Calculated properties

crystal  symmetry  system  measured  theory  remark  result
LaYTa2O8  P2  +2.4% biaxial strain in the (001) plane  -  HSE06+BSE  doubtful  binding energy E_b of the lowest-energy direct exciton 1.009 eV; RI at 589 nm (incl. excitons) 2.168
BeO  I4/m  -  BeO (phase not stated): refractive index = 1.73 (at 589 nm, single value); BeO (wurtzite, P63mc): exciton binding energy = 175 meV  G0W0+BSE  -  binding energy E_b of the lowest-energy direct exciton 0.776 eV; lowest dipole-allowed exciton energy 8.948 eV; RI at 589 nm (incl. excitons) 1.643
MgBaBO3F  #174  -  -  HSE06+BSE  -  binding energy E_b of the lowest-energy direct exciton 1.473 eV; lowest dipole-allowed exciton energy 6.092 eV; RI at 589 nm (incl. excitons) 1.725
BaB2PbO6  #148  -  -  HSE06+BSE  -  binding energy E_b of the lowest-energy direct exciton 1.038 eV; lowest dipole-allowed exciton energy 3.409 eV; RI at 589 nm (incl. excitons) 1.991
SiO2  P6322  +0.8% uniaxial strain along [0001]  unstrained SiO2 (quartz, P3121): refractive index = 1.553 (at 589.3 nm, 293 K); unstrained SiO2 (α-quartz, P3121): exciton binding energy = 0.6 eV (single crystal, approximate, absorption edge minus first exciton peak)  HSE06+BSE  -  binding energy E_b of the lowest-energy direct exciton 1.339 eV; RI at 589 nm (incl. excitons) 1.507
barium aluminum niobate  #225  under uniaxial strain of +3% in the [111] direction  -  HSE06+BSE  -  binding energy E_b of the lowest-energy direct exciton 0.750 eV; RI at 589 nm (incl. excitons) 2.267
CdBaF4  #36  -  -  HSE06+BSE  -  binding energy E_b of the lowest-energy direct exciton 1.190 eV; lowest dipole-allowed exciton energy 5.093 eV; RI at 589 nm (incl. excitons) 1.608
NaK3C4N4  #6  -  -  G0W0+BSE  -  binding energy E_b of the lowest-energy direct exciton 4.152 eV; lowest dipole-allowed exciton energy 7.585 eV; RI at 589 nm (incl. excitons) 1.314
NbLaBa2O6  #148  (0001) plane strained biaxially by +0.8%  -  HSE06+BSE  doubtful  binding energy E_b of the lowest-energy direct exciton 0.711 eV; lowest dipole-allowed exciton energy 4.216 eV; RI at 589 nm (incl. excitons) 2.239
AlKC2O6  #148  -  -  HSE06+BSE  -  binding energy E_b of the lowest-energy direct exciton 3.193 eV; lowest dipole-allowed exciton energy 5.964 eV; RI at 589 nm (incl. excitons) 1.672
yttrium tantalate  #13  constrained to the LaTaO4 lattice  -  HSE06+BSE  -  binding energy E_b of the lowest-energy direct exciton 1.156 eV; lowest dipole-allowed exciton energy 5.018 eV; RI at 589 nm (incl. excitons) 2.178
hafnium titanate  #109  -  HfTiO4 (orthorhombic, Pbcn): refractive index = 2.08 (film, at 550 nm, as deposited, XPS Hf:Ti 0.48:0.52)  HSE06+BSE  -  binding energy E_b of the lowest-energy direct exciton 0.598 eV; lowest dipole-allowed exciton energy 3.591 eV; RI at 589 nm (incl. excitons) 2.386
MoInO4F  #12  under uniaxial strain of +3% in the [001] direction  -  HSE06+BSE  doubtful: the k-points may have missed a band edge, or a crossing of bands  binding energy E_b of the lowest-energy direct exciton 2.207 eV
YScO3  #148  -  -  HSE06+BSE  -  binding energy E_b of the lowest-energy direct exciton 0.812 eV; lowest dipole-allowed exciton energy 5.503 eV; RI at 589 nm (incl. excitons) 2.154
HfZrO4  I-4m2  +1.5% biaxial strain in the (001) plane, other dimensions held  -  HSE06+BSE  -  binding energy E_b of the lowest-energy direct exciton 0.593 eV; lowest dipole-allowed exciton energy 5.187 eV; RI at 589 nm (incl. excitons) 2.118
KB3S5  #1  under uniaxial strain of +2.4% in the [010] direction  -  G0W0+BSE  -  binding energy E_b of the lowest-energy direct exciton 1.039 eV; lowest dipole-allowed exciton energy 3.749 eV; RI at 589 nm (incl. excitons) 2.093
rock-salt RbCl  Fm-3m  -  refractive index = 1.549 (at 300 nm)  G0W0+BSE  -  binding energy E_b of the lowest-energy direct exciton 1.093 eV; lowest dipole-allowed exciton energy 6.921 eV; RI at 589 nm (incl. excitons) 1.573
Nb2AlLuO8  #8  -  -  HSE06+BSE  doubtful  binding energy E_b of the lowest-energy direct exciton 0.732 eV; lowest dipole-allowed exciton energy 4.401 eV; RI at 589 nm (incl. excitons) 2.111
TiZr3O8  #215  (001) plane strained biaxially by -1.6%  -  HSE06+BSE  -  binding energy E_b of the lowest-energy direct exciton 0.605 eV; lowest dipole-allowed exciton energy 4.661 eV; RI at 589 nm (incl. excitons) 2.358
TiLuSbO6  #149  -  -  HSE06+BSE  doubtful  binding energy E_b of the lowest-energy direct exciton 0.916 eV; lowest dipole-allowed exciton energy 3.690 eV; RI at 589 nm (incl. excitons) 2.162
hafnium tungstate  #164  -  -  HSE06+BSE  -  binding energy E_b of the lowest-energy direct exciton 1.368 eV; lowest dipole-allowed exciton energy 4.068 eV; RI at 589 nm (incl. excitons) 1.984
Nb2YK3O8  #164  -  -  HSE06+BSE  -  binding energy E_b of the lowest-energy direct exciton 1.705 eV; lowest dipole-allowed exciton energy 4.375 eV; RI at 589 nm (incl. excitons) 1.876
nitrogen  #20  external pressure of 3 GPa  N2 (solid) at ambient pressure: refractive index = 1.22 (4 K)  HSE06+BSE  -  binding energy E_b of the lowest-energy direct exciton 5.217 eV; lowest dipole-allowed exciton energy 7.542 eV; RI at 589 nm (incl. excitons) 1.497
CuNa2RbO2  #139  -  -  HSE06+BSE  -  binding energy E_b of the lowest-energy direct exciton 1.664 eV; lowest dipole-allowed exciton energy 2.974 eV
ScLiRb2F6  #225  -  -  HSE06+BSE  -  binding energy E_b of the lowest-energy direct exciton 3.144 eV; lowest dipole-allowed exciton energy 6.622 eV; RI at 589 nm (incl. excitons) 1.565
GeTl2Se2O8  #166  -  -  HSE06+BSE  -  binding energy E_b of the lowest-energy direct exciton 0.677 eV; lowest dipole-allowed exciton energy 4.105 eV; RI at 589 nm (incl. excitons) 2.245
ZnMg6O7  #139  -  -  HSE06+BSE  -  binding energy E_b of the lowest-energy direct exciton 0.632 eV; lowest dipole-allowed exciton energy 5.103 eV; RI at 589 nm (incl. excitons) 1.787
YNbO4  P2/c  at 2.5 GPa  -  HSE06+BSE  -  binding energy E_b of the lowest-energy direct exciton 1.075 eV; lowest dipole-allowed exciton energy 4.800 eV; RI at 589 nm (incl. excitons) 2.245
magnesium orthosilicate  #227  -  Mg2SiO4 (forsterite): refractive index = 1.67 (at 589 nm, single value for birefringent crystal)  HSE06+BSE  -  binding energy E_b of the lowest-energy direct exciton 0.622 eV; RI at 589 nm (incl. excitons) 1.742
TiSc2GeO7  #8  -  -  HSE06+BSE  -  binding energy E_b of the lowest-energy direct exciton 1.419 eV; lowest dipole-allowed exciton energy 4.667 eV; RI at 589 nm (incl. excitons) 2.079
GaInF6  #148  -  -  HSE06+BSE  -  binding energy E_b of the lowest-energy direct exciton 1.302 eV; RI at 589 nm (incl. excitons) 1.562
TiHfMg2O6  #146  +1.5% axial strain along [0001] at fixed cross-section  -  HSE06+BSE  -  binding energy E_b of the lowest-energy direct exciton 1.204 eV; lowest dipole-allowed exciton energy 4.384 eV; RI at 589 nm (incl. excitons) 2.182